First-principles data

Crystal, Case, Method, Remark, Mean Cu-O bond length between added atoms and substrate [angstrom]
"O/fcc Cu(111) (ordered, one O atom per 1×1 cell)", primitive 2D unit cell of the surface, r²SCAN, the layer's order was imposed, 1.86
SiO2/Cu(110) interface with fcc Cu and a thin melt-quenched SiO2 layer, "layer areal density 39 atoms/nm², average of 2 samples, 108 Å² in-plane cell", r²SCAN, a learned potential made the layer, 2.02